First-principles data

* reaction Cu(dmap)2* → Cu(CH3N(CH3)CH2C(CH3)O)(dmap)* + H* on Al-terminated θ-CuAl2(001) precovered with 3.8 CH3 per nm², 1.83 nm² cell, dmap: 1-dimethylamino-2-propoxide: r2SCAN+rVV10//rev-vdW-DF2 (remark: the same calculation in rev-vdW-DF2 missed its lab check on clean surfaces' barriers; the barrier may be too high, as the path starts above the reactants' lowest state; the surface itself rearranges; the layer rearranges into a higher form than its reference, and a lower one may exist; the search may have missed a lower arrangement of the layer; it binds differently on the clean surface) change in transition-state energy from the clean surface, with both energies relative to the gas 0.24 eV
* pre-reaction adduct for gas-phase formation of Al(OSiH2OSiH2OH)(CH3)2 and CH4 from Al(CH3)3 and HOSiH2OSiH2OH, singlet; second reactant: a molecular model of a pair of neighbouring silanols; surface modeled: silica: ωB97X-D3(BJ) entropy change from the isolated reactants at 298 K and 1 bar -188.1 J/(mol K), Hirshfeld group charge Q of the atoms originating from the first reactant -0.22 e
* gaseous BF3, name: boron trifluoride: ωB97X-D3(BJ) Hirshfeld charge on B 0.43 e, Hirshfeld net atomic charge on each fluorine -0.14 e
* hexagonal AlN [P63mc], hexagonal wurtzite, one-dimensional strain perpendicular to (0001), lateral cell dimensions kept constant: DFT (PBEsol) σ_true (tension, ε = 15.9%) 39.6 GPa, σ_true (tension, ε = 18%) 38.7 GPa
* monoclinic HfO2, Ti-for-Hf substitution, charge -1, spin 1/2, about C1 symmetry, nucleus: O with 2 Hf at 2.02 to 2.04 Å and 1 Ti at 2.06 Å, 2.06 Å from the atom with the most spin: DD-PBE0 on HSE06 geometries ¹⁷O Fermi contact term 2.75 MHz, anisotropic part b of the ¹⁷O hyperfine interaction (A∥ = a_iso + 2b) -1.06 MHz, ¹⁷O NQCC 0.63 MHz, integrated spin magnetization in the atom's Voronoi volume 0.000 electrons
* substrate-free ZrO2 film with a thickness of 6 cation layers, cut parallel to the (111) plane of the polar Pca21 crystal, polar c axis, bare surfaces: one-shot HSE06 on r2SCAN+rVV10 orbitals and geometries (remark: not checked against measurements) energy of the parent bulk crystal relative to the bulk monoclinic (P21/c) phase 62.4 meV per cation
* SiClI2(ads) → SiClI(ads) + I(ads) on NiSi(111) with mixed Ni/Si termination: harmonic transition-state theory on RPBE//rev-vdW-DF2 log10 of the forward rate coefficient in s⁻¹ at 200 °C 11.5, log10 of the forward rate coefficient in s⁻¹ at 300 °C 11.7, log10 of the forward rate coefficient in s⁻¹ at 400 °C 11.8
* polar orthorhombic (Pca21) ZrO2 with Al on 6.25% of the cation sites and compensating vacancies on 1.56% of the O sites, εxx = εyy = -3% referred to the polar phase's (001) plane, this phase's own lowest-energy orientation, one SQS realization, Zr30Al2O63: DFT-LDA (remark: not checked against measurements) shortest pseudocubic lattice parameter 4.850 Å, middle pseudocubic lattice parameter 5.034 Å, maximum pseudocubic lattice parameter 5.251 Å
* a-Ta2O5 slab with 4.7 surface OH per nm², reaction Ru(tmm)(CO)3 → Ru(tmm)(CO)2* + CO (Ru(tmm)(CO)3 = tricarbonyl(trimethylenemethane)ruthenium) at a full inhibitor layer of trimethoxy(propyl)silane (bound by Si(nPr)(OMe)3 + H* → SiC5H13O2* + CH4O; 1.6 per nm²), less one molecule per cell,, 1.27 nm² supercell: HSE06-D3(BJ)//r2SCAN+rVV10 (remark: not checked against measurements; an unconfirmed saddle; one patch of a glass that a learned potential made; the slab has a lower form) ETS relative to the separated reactants 0.86 eV, activation barrier from the adsorbed state 1.65 eV, increase in TS energy caused by the inhibitor, relative to the uninhibited surface, each at its best site 0.21 eV
* aqueous cleavage of the Si-O bond of Si(OH)2-O in the ring Si(OH)2O(SiH2O) (a cluster model of strained SiO2) by water, +3 explicit H2O, pure H2O, associative: r2SCAN-D4/SMD//B3LYP-D4 (remark: this method missed its lab check) complexation free energy at 25 °C (reactant complex minus separated reactants) 2.3 kJ/mol, G(TS1) − G(separated reactants) for Si–O formation at 25 °C 18.3 kJ/mol, Gibbs free energy at 25 °C of adduct intermediate Int1 referenced to the infinitely separated reactants -2.4 kJ/mol, G_rel of intermediate 2 (adduct, 25 °C, reference: reactants at infinite separation) 7.4 kJ/mol, Gibbs energy ΔG of the Si–O bond-breaking transition state TS3 at 25 °C referenced to infinitely separated reactants 18.8 kJ/mol, Gibbs free energy change from the separated reactants to the product complex at 25 °C -94.0 kJ/mol
* the aqueous cleavage of the Si-O bond of Si(OSi(OH)3)2(OH)-OSi(OH)3 (a cluster model of SiO2) by HF, 3 further explicit waters, etchant at 1 mol/L, associative path: PBE0-D3(BJ)/SMD//B3LYP-D4 (remark: this method missed its lab check) ΔG‡ at 25 °C (maximum rise in G from the reactants or any prior minimum) 60.9 kJ/mol, common logarithm of the transition-state theory (TST) rate per bond per second in 1 molar etchant at 25 °C 2.1
* amorphous In-Zn oxide (In:Zn = 1:5), O atom (bonded to 1 In and 3 Zn at 2.01 to 2.15 Å), defect-free, quenched sample 2: LAK on r2SCAN geometries (remark: such values missed their lab check; a learned potential made the glass) ¹⁷O QCC (C_Q) -1.34 MHz
* otherwise clean Si(001)-2×1, reaction AlCl2* → AlCl* + Cl* (decomposition of an adsorbed fragment; the group's Cl moves to a surface Si atom that is two bonds from its site, and its Al atom bonds to a surface Si atom that is three or more bonds from its site) at the two atoms of one dimer (Si-AlCl2 and Si-Cl), 2.36 nm² cell: r2SCAN+rVV10 (remark: this method missed its lab check on barriers; the saddle may be that of another motion; the surface rearranged as it relaxed) forward barrier from an intermediate state 0.35 eV, activation energy of the reverse reaction starting from an intermediate 0.35 eV, overall kinetic barrier (largest cumulative energy climb between any state and a later one) 0.35 eV
* zinc blende GaN with Zn on 6.25% of the cation sites and Mo on 2.08% of the cation sites, stress-free, one quasi-random Ga44Zn3MoN48 cell: r2SCAN+rVV10 average effective coordination number of Ga 4.0, average length of bonds to Ga 1.943 Å, average effective coordination number of Zn 3.8, average length of bonds to Zn 2.010 Å, average effective coordination number of Mo 4.0, average length of bonds to Mo 1.867 Å
* electron-impact ion-pair formation from gas-phase Zr(OH)3 yielding Zr(OH)2⁺ and OH⁻: PBE0-D3(BJ)//ωB97X-D3(BJ) (remark: not checked against measurements) thermodynamic threshold energy at 0 K 10.09 eV
* ligand-exchange equilibrium [Sn(H2O)5]²⁺ + C6H5N3 ⇌ [Sn(C6H5N3)(H2O)3]²⁺ + 2 H2O in water, ligand, in any protonation state: benzotriazole: DLPNO-CCSD(T)/CBS//B3LYP-D4 plus ωB97M-V/SMD solvation with no outer waters (remark: the same calculation in ωB97M-V/SMD missed its lab check; the method's mean absolute error on like measurements is 9.5 log units) log10 of the association constant at 25 °C 0.7